Within RPBE, Cl diffusion along the (101̄2)[12̄10] symmetric tilt grain boundary in hcp Ru (remark: the same calculation in r2SCAN missed its lab check) is found to have a segregation energy from its most stable site in bulk Ru (negative if bound) of -0.91 eV.